- Ca4TiSnGe4F30 in R-3: r2SCAN calculated band gap 3.3 eV
- ScCo3Al6Si2 in P6/mmm, no. 191: r2SCAN density 4.39 g/cm³, energy above competing phases 284 meV/atom, cohesive energy 4.30 eV/atom, states at Fermi level 0.36 per eV per atom
- YPa3Pt4 in P-1, no. 2: r2SCAN net moment 0.0 μB/atom
- LuScO3 in Ibca, no. 73: HSE06 calculated least direct gap 5.67 eV
- Cd(NH3)2F2 in C2/m, no. 12: HSE06 calculated band gap 5.3 eV
- NaTl11Sr12Br24Cl12 in Cm, no. 8, non-spin-polarized: r²SCAN+rVV10 density 4.77 g/cm³, cohesive energy 3.68 eV/atom
- Cr3SnC6SbTe2 in P3m1: r2SCAN shear modulus 29 GPa, Young's modulus 73 GPa
- Ag3AuIn2(SO4)6 in P-1, no. 2: r²SCANh calculated band gap 1.9 eV
- GdFeIn12Se21 in P1: HSE06 calculated band gap 1.4 eV
- CsTh2Te2S in P-3m1, no. 164: r2SCAN energy of formation -1.6 eV/atom
- TlHo3(AsO4)4 in Pmmn, no. 59: r²SCAN+rVV10, averaged at 300 K mean hole mass 3.43 mₑ
- W2Sb2O11 in R32, no. 155: r²SCAN+D4 volume 15 Å³/atom
- TaCo in Pm-3m: r2SCAN lead of parallel spins over the best other order 48 meV per magnetic atom
- SrPbS2 in P4/mmm, no. 123, (110) surface: r²SCAN+rVV10 surface energy 0.5 J/m2
- Mg2NiO3 in P63/mmc, no. 194: r²SCAN+U shear modulus 114 GPa, Young's modulus 282 GPa
- Co2HfGe in Fm-3m, no. 225, compare: mixture: RPBE volume in RPBE 14.12 Å³ per atom, formation energy in RPBE -0.397 eV per atom, largest moment on an atom in RPBE 1.08 μB
- BiMnSbSeS3 in Cmc21, no. 36: r²SCAN+rVV10 largest atomic moment 4.27 μB, magnetisation 0.00 T, lead of parallel spins over the best other order -16 meV per magnetic atom
- K2La3Ge3 in P63/mcm, no. 193: r²SCAN+rVV10 density 4.80 g/cm³, energy above competing phases 196 meV/atom, cohesive energy 3.86 eV/atom, states at Fermi level 0.52 per eV per atom
- K2PdTe2 in Immm, no. 71: DD-RSH-CAM with spin-orbit coupling calculated band gap 1.1 eV
- Hf2Te13 in C2/m: r²SCAN+D4 energy of formation -0.4 eV/atom
- Ca3CdO4 in C2/m, no. 12: HSE06 calculated band gap 4.3 eV
- SmI3 in Cmcm: HSE06 (remark: 4f levels left out) calculated least direct gap 2.70 eV, calculated band gap with spin-orbit coupling 2.31 eV
- Li2Hf6Os5Cu2Sb6 in C2, no. 5: r2SCAN bulk modulus 156 GPa
- Tl2HgCdInTa3O14 in C2/c, no. 15, (010) surface: r²SCAN+rVV10 (remark: from the mean of two faces 0.6 eV apart; a learned potential puts a cut that couldn't be used 0.15 J/m² lower) semilocal ionisation energy 7.54 eV, semilocal electron affinity 6.20 eV
- rocksalt NbC, (100) surface: the study of adsorption in HSE06 (starting from r²SCAN's structures) adsorption energy of H by HSE06 0.32 eV
- TaNiP in Pnma: r2SCAN density 11.76 g/cm³, energy above competing phases 0 meV/atom, cohesive energy 6.14 eV/atom, states at Fermi level 0.13 per eV per atom
- tetragonal LiMnO2, double counting: following, kelvin: 600, wavelength: 633: r²SCAN+DMFT at 600 K with no U on the anions, paramagnetic, at long wavelengths long-wave refractive index by DMFT 2.08
- Mg13Cd7Zn14SiSe35 in P1, no. 1: HSEsol density 4.59 g/cm³
- Ca2BiBr in C2/c, no. 15: r2SCAN energy of formation -1.5 eV/atom
- Ru2Si in P-62m: r2SCAN density 9.53 g/cm³, energy above competing phases 111 meV/atom, cohesive energy 6.08 eV/atom, states at Fermi level 0.61 per eV per atom; vs measured: Ru2Si (Pnma): density 9.749 g/cm³ (X-ray)
- RbK4Ba3Bi4Hf4O24 in P-43m, no. 215: r2SCAN bulk modulus 148 GPa
- LiRhZnSn in F-43m, no. 216, (111) surface: r2SCAN (remark: on the Zn side of (111), nearest to Rh) barrier to splitting gaseous H2 in r2SCAN 0.19 eV